DFT results

At the r²SCAN level, a neutral Ni-on-Al antisite (4-fold site) in NiZn2Al6 in P31m (27-atom cell, from the pure elements) shows a defect formation energy of -0.24 eV. According to TM, neutral Co on the Yb site in Co2Yb in Fd-3m (24-atom supercell, Co-rich conditions) (remark: doubtful: it includes the strain energy of another functional's geometry) has a defect formation energy of 1.03 eV. At the optB88-vdW level, a neutral interstitial Li atom in Ga5In3S2Se6 in P3m1 (pure-element reservoirs, 48-atom supercell) (remark: doubtful: it includes the strain energy of another functional's geometry) shows a defect formation energy of -0.52 eV. According to GGA-PBEsol, the (100) surface of LaPd2SbP in P4/nmm (6.7 Å film) (remark: doubtful) has a N(E) within ~0.2 eV of EF of 0.465 states/eV per atom. According to SevenNet-l3i5 (machine-learned potential), HfMg2Pt3 in P-3m1 (remark: without LO-TO splitting) has a highest optical phonon frequency at Γ of 286 1/cm. According to HSE, a neutral vacancy on the Fr sublattice in AgFrS in Cmcm (24-atom simulation cell) (remark: doubtful) has a total spin magnetic moment of the cell of 0.000 μB and a largest local spin magnetic moment μ_spin of 0.000 μB. According to HSE, NiO6Y2Zn in R-3 has a calculated minimum direct energy gap of 3.126 eV. At the GGA-PBEsol level, Cu substituting for Zn in ilmenite-type ZnGeO3 in R-3 (1 in 8) shows a substitution energy of 2.52 eV. According to r²SCAN+D3(BJ), S4Se4Sn2TiZr in P-1 has an average bond length from Ti to its 6 closest atoms of 2.517 Å. According to GGA-PBEsol, the ordered PbSe0.6Te0.4 (010) surface in Immm (t_film = 6.3 Å) has a surface energy of 0.17 J m-2. According to r²SCAN+rVV10, CCo2HfSi in Cmcm has a N(E) within ~0.4 eV of EF of 0.689 states/eV per atom. According to r²SCAN+D3(BJ)-ATM, a (100) film of Ta6Nb (about 10 Å thick ({210} on the underlying cubic axes), with Hf for the outermost Ta) has a work function Φ of 3.69 eV. According to r²SCAN, the GeNi3Rh4 (100) surface in I4/mmm (t_film = 5.7 Å) has a calculated electronic band gap of 0.00 eV. At the HSE level, the C4TaV5 (100) surface in C2/m (t_film = 6.1 Å) (remark: doubtful: it includes the strain energy of another functional's geometry) shows a surface energy of 2.56 J m-2. According to r²SCAN, Zr incorporated on the Nb sublattice in AlIr2NbSr in I-4m2 (1 of 5 replaced) has a N(E) within ~0.4 eV of EF of 0.716 states/eV per atom. At the HSE level, AlH6NaRb2 in Fm-3m shows a calculated widest band gap in the vicinity of the Fermi level of 3.311 eV and a calculated HOMO-LUMO gap of 3.311 eV. According to r²SCAN+rVV10, Ni incorporated on the Sn sublattice in chalcopyrite-type P2SnZn (1 of 10 replaced) has a total spin magnetic moment of the cell of 2 μB and a largest local spin magnetic moment μ_spin of 0.966 μB. At the MACE-MPA-0 (machine-learned potential) level, AsCu2LaP in Cmcm shows a G_Hill of 32.20 GPa, a modulus of elasticity (Hill average) of 85.81 GPa, a largest normal-mode wavenumber at the simulation cell's Brillouin-zone center of 258.5 1/cm, a LaCu2P2–LaCu2As2 mixing energy (I4/mmm endmembers as reference) of -5.371 meV/atom, a ν (Hill average) of 0.332 and a longitudinal wave speed cL in a polycrystal of 4.307 km s⁻¹. At the DD-r²SCANH level, B substituting for Ge (site 5 of 6) in GeS2 in Pc (1 in 12) shows a calculated widest band gap in the vicinity of the Fermi level of 2.640 eV, a calculated HOMO-LUMO gap of 1.087 eV, a total spin magnetic moment of the cell of 1 μB and a largest local spin magnetic moment μ_spin of 0.212 μB. In the lab, undoped GeS2 (amorphous, glass) shows an optical gap of 3.2 eV (approximate). According to HSE, the Al3GaInSb5 (010) surface in Cm (t_film = 6.6 Å) has an electron affinity (EA) of 4.56 eV. According to MVS, Pb incorporated on the W sublattice in scheelite-type BaO4W in I41/a (25% Pb substitution) has a calculated widest band gap in the vicinity of the Fermi level of 2.801 eV and a calculated HOMO-LUMO gap of 0.019 eV. According to GFN1-xTB (tight binding), O substituting for C in Ge2Si5C in Amm2 (1 in 4) has a N(E) within ~0.4 eV of EF of 0.265 states/eV per atom. At the r²SCAN level, Re incorporated on the Ga sublattice in GaInO3 II (1 of 6 replaced) (remark: doubtful) shows a total spin magnetic moment of the cell of 3.938 μB. At the GGA-PBEsol level, Ge incorporated on the Al sublattice (site 6 of 8) in ordered AlAs0.125Sb0.875 in P3m1 (1 of 32 replaced) (remark: doubtful: the moment doesn't fit the electron count, so bands are partly filled on this k-mesh) shows a total spin magnetic moment of the cell of 0.556 μB and a largest local spin magnetic moment μ_spin of 0.070 μB. At the HSE12 level, the rhombohedral Po (10-11) surface (t_film = 13.1 Å) shows a work function Φ of 4.66 eV. At the MS0 level, a neutral S interstitial in Zr2PdS4 in I41/amd (28-atom cell, from the pure elements) (remark: doubtful: it includes the strain energy of another functional's geometry) shows a defect formation energy of 0.99 eV. At the DFT-LDA level, IrNiSe4 in C2/m shows a N(E) within ~0.2 eV of EF of 0.410 states/eV per atom. At the vdW-DF level, Ti incorporated on the Y sublattice (9-fold site) in I3Y2 in C2/m (1 of 12 replaced) shows a total spin magnetic moment of the cell of 1 μB and a largest local spin magnetic moment μ_spin of 1.507 μB. At the r²SCAN level, the Co2LaP2 (100) surface in P4/nmm (t_film = 8.0 Å) shows a surface energy of 1.30 J m-2. According to PBEsol+DMFT, a neutral vacancy on the Co sublattice in BrCoSe in Pmmn (24-atom simulation cell) has a largest long-lived d-shell local moment in the paramagnetic state of 0.313 μB and a max. instantaneous d moment of 1.415 μB. According to PET-OMat-S (machine-learned potential), Au incorporated on the Sn sublattice (site 1 of 7) in CdO8Sn7 in P4mm (1 of 14 replaced) (remark: doubtful: it includes the strain energy of another functional's geometry) has a substitution energy of 1.80 eV. According to revTPSS, a neutral vacancy on the Mo sublattice in B2 W0.5Mo0.5 in Pm-3m (32-atom simulation cell) has a N(E) within ~0.4 eV of EF of 0.518 states/eV per atom.